First-principles data

When InSb (F-43m) is measured, a = 6.479 Å (298 K) and the density is 5.8 g/cm³ (zincblende, 300 K). InSb was studied in DFT (PBEsol), where its a equals 6.523 Å, its ρ equals 5.661 g/cm³, its mean nearest-neighbour distance equals 2.825 Å and its mean separation ⟨d⟩ between indium and its 4 closest neighbors equals 2.825 Å.
A (11-20)-oriented surface of In2GaAlN4 (space group P3m1) (5.1 Å film) was studied in DFT (PBE), where its ionisation energy equals 5.20 eV.
The (010) surface of wolframite-type ScTaO4 (space group P2/c) (11.3 Å film) was studied in WC, where its electron affinity equals 2.82 eV.
A neutral gallium vacancy (V_Ga) in θ-CuGa2 (24-atom cell) was studied in r2SCAN meta-GGA, where its mean radial shift ⟨Δr⟩ of the defect's first neighbours (negative if inward) equals -0.048 Å and its maximum host-atom displacement Δr_max equals 0.121 Å.
wurtzite AlP (space group P6_3mc) was studied in AM05, where its average volume per atom equals 20.8 Å³/atom.
Within DFT-LDA, a neutral S vacancy (site 1 of 3) in Sn2S3Se (space group P3m1) (24-atom cell, from the pure elements) is found to have a ΔE_f of 1.89 eV.
Within r2SCAN meta-GGA, a neutral sulfur-on-platinum antisite defect (S_Pt) (site 3 of 3) in SnPt3S4Se4 (space group P2/m) (24-atom cell) is found to have a calculated highest occupied to lowest unoccupied eigenvalue gap of 0.033 eV.
Within PET-MAD-S 1.6 (machine-learned potential), the (010) surface of AsSbSTe2 (space group C2/m) (4.0 Å film) is found to have a surface energy σ of 0.06 J/m^2.
A free-standing 2D crystal of MnPtSe3S was studied in WC (remark: doubtful: it includes the strain energy of another functional's geometry), where its mixing energy relative to isostructural MnPtS4 and MnPtSe4 sheets equals 0.430 meV/atom.
Within DFT (PBEsol), niobium incorporated on the titanium sublattice (Nb_Ti) in ScTiH4 (space group R-3m) (1 in 4) is found to have an a of 3.229 Å, a unit-cell parameter c of 15.69 Å, a ⟨d⟩ from the doped site to its 8 NNs of 1.949 Å and a relative change in mean atomic volume of 1.004 %.
A (100)-oriented surface of CoNiSi4 (space group Pmmn) (3.8 Å film) was studied in DFT-LDA, where its electron work function equals 4.69 eV.
Within HSE06@PBE, TaNb3As4O20 (space group Pm) is found to have a calculated band-gap energy of 4.41 eV.
BiSbI6 (space group P312) was studied in PET-MAD-S 1.6+D3(BJ) (machine-learned potential), where its modulus of rigidity (Hill average) equals 6.34 GPa, its E_Hill equals 15.93 GPa, its second-order elastic constant C11 equals 25.92 GPa, its second-order elastic constant C12 equals 7.22 GPa, its second-order elastic constant C13 equals 4.16 GPa and its second-order elastic constant C33 equals 17.72 GPa.
Bi substituting for Ge (site 2 of 2) in Ge5SiN8 (space group I-4) (20% Bi) was studied in HSE06 hybrid DFT, where its calculated largest energy gap near the Fermi level equals 0.753 eV and its calculated highest occupied to lowest unoccupied eigenvalue gap equals 0.000 eV.
Within DFT (PBE), the (11-20) surface of Y2ScInN4 (space group R-3m) (5.1 Å film) is found to have an electron affinity of 3.00 eV.
Within optB86b-vdW, a (11-20)-oriented surface of TaAl (space group P-6m2) (8.8 Å film) is found to have an electron work function of 3.97 eV.
InGa2N3 (space group Cm) was studied in DFT (PBE) (remark: doubtful: it includes the strain energy of another functional's geometry), where its formation enthalpy equals -0.17 eV per atom.
Measurements on WO2 (P21/c) find a work function of 4.95 eV. A (001)-oriented surface of rutile WO2 (space group P4_2/mnm) (8.0 Å film) was studied in DFT-LDA, where its electron work function equals 3.95 eV.
Within SevenNet-l3i5 (machine-learned potential), TiMo2Co2Si3 (space group Cmcm) is found to have an incompressibility of 204 GPa.
Within WC, a (100)-oriented surface of HfSiTe (space group P4/nmm) (5.5 Å film) (remark: doubtful) is found to have a density of electronic states g(E) within roughly 0.2 eV on either side of the Fermi level of 0.493 states/eV per atom.
A free-standing 2D crystal of In2SeS (space group R3m) (2 layers) was studied in DFT-LDA (remark: doubtful), where its ionisation energy equals 6.20 eV.
Within DFT (PBE), Fe2PtPdNi8 (space group Pm) is found to have a mean separation ⟨d⟩ between iron and its 12 closest neighbors of 2.540 Å.
A neutral In vacancy (site 2 of 3) in InGaP2 (space group Pm) (24-atom cell, from the pure elements) was studied in optB88-vdW (remark: doubtful: it includes the strain energy of another functional's geometry), where its ΔE_f equals 2.80 eV.
HfZr3C3N (space group R3m) was studied in r2SCAN meta-GGA, where its a equals 3.301 Å and its unit-cell parameter c equals 32.27 Å.